Calculated properties

AlHgZr2 (space group P4/mmm)
functional: DFT-LDA
lowest Γ-point phonon frequency excluding acoustic modes (imaginary reported as negative): 98.86 1/cm

Y3ScO6 (space group R-3), +1.5% uniaxial strain along [0001]
functional: TPSSh
computed bandgap: 5.59 eV

NbMnCdZnO6 (space group P1), AFM, alternating (010) planes
functional: DFT (PBEsol)
cell volume per atom: 11.2 Å³ per atom

Mn2Ir (space group C2/m), at 9 GPa
functional: r2SCAN meta-GGA
unit-cell edge length a: 9.176 Å
length of lattice vector b: 2.592 Å
unit cell dimension c: 6.006 Å
D_calc: 14.53 g/cm^3
average nearest-neighbor distance: 2.409 Å
shortest Mn–neighbor distance in the first coordination shell: 2.344 Å

RuNb3 (space group Pm-3n), uniaxial strain ε = -1% along [111]
functional: r2SCAN meta-GGA
cell volume per atom: 16.9 Å³ per atom

PdAg2Ba (space group Cmcm), biaxially strained by +0.8% in the (100) plane
functional: PET-MAD-S 1.6 (machine-learned potential)
cell volume per atom: 25.0 Å³ per atom

C13H6Se12 (space group P-1), on the lattice of C13H6S12
functional: vdW-DF-cx
average DOS within approximately ±0.4 eV of the Fermi level: 0.076 states/eV per atom

SnGe3S2Te2 (space group R-3m)
functional: MACE-MPA-0 (machine-learned potential)
c44: 39.80 GPa
Voigt-Reuss-Hill Poisson ratio ν_VRH: 0.300
isotropic aggregate VP: 4.000 km s⁻¹
transverse sound velocity vt of the polycrystalline aggregate: 2.139 km s⁻¹
Debye temperature ΘD from the average sound velocity: 243.9 K

Sn2Ta5C3 (space group R-3m)
functional: r2SCAN meta-GGA
computed bandgap: 0.00 eV

LiRhCo2C (space group P4/mmm)
functional: DFT-LDA
remark: doubtful: it includes the strain energy of another functional's geometry
ΔHf: 0.01 eV per atom

PtTaSe3Te (space group Cm), biaxially strained by +1% in the (100) plane
functional: r²SCAN+D3(BJ)
cell volume per atom: 23.8 Å³ per atom

MoGdO4 (space group I41/amd)
functional: HSE06 hybrid DFT
remark: doubtful: it includes the strain energy of another functional's geometry
ΔHf: -2.60 eV per atom

Ti10B5CSi4 (space group Pm), +1% uniaxial strain along [100]
functional: PET-MAD-S 1.6 (machine-learned potential)
cell volume per atom: 13.3 Å³ per atom

MgGe2 (space group I4/mmm)
functional: r2SCAN meta-GGA
ΔHf: 0.16 eV per atom

Tl6Co5Mn (space group Cmmm)
functional: optPBE-vdW
average DOS within approximately ±0.4 eV of the Fermi level: 0.973 states/eV per atom
spin polarization ratio near the Fermi energy: -38.94 %
largest local magnetic moment (spin contribution): 3.425 μ_B

Pb4CaSrO10 (space group P1)
functional: HSE06 hybrid DFT
computed direct gap Eg,dir: 1.708 eV

B2 CuSc (space group Pm-3m)
functional: r2SCAN meta-GGA
c44: 50.61 GPa
Voigt-Reuss-Hill Poisson ratio ν_VRH: 0.304
isotropic aggregate VP: 5.356 km s⁻¹
transverse sound velocity vt of the polycrystalline aggregate: 2.843 km s⁻¹
Debye temperature ΘD from the average sound velocity: 367.7 K

Sn4GeSi3 (space group Cm)
functional: r2SCAN meta-GGA
average DOS within approximately ±0.2 eV of the Fermi level: 0.032 states/eV per atom

ZnRhSr2 (space group R3m)
functional: DFT (PBEsol)
ΔHf: -0.30 eV per atom

PbSnLa4O10 (space group P2/m), uniaxial strain ε = +3% along [010]
functional: B3LYP
computed direct gap Eg,dir: 2.957 eV

Li2SnGeTe4 (space group Cm)
functional: SevenNet-0 (machine-learned potential)
remark: without LO-TO splitting
maximum zone-center phonon frequency (no LO-TO splitting): 305 1/cm

C3H20Cl2N2O5Pt (space group P-1)
functional: HSE06+D3(BJ)
remark: doubtful: the cell isn't fully relaxed
computed bandgap: 3.74 eV

SnCd2MgO4 (space group Imm2)
functional: r²SCAN+rVV10
unit-cell edge length a: 5.673 Å
length of lattice vector b: 5.831 Å
unit cell dimension c: 7.738 Å
D_calc: 5.603 g/cm^3
average nearest-neighbor distance: 2.083 Å

Li2ReCl6 (space group P-31m)
functional: rVV10
remark: not the ground state
magnetization M: 0.33 μB/atom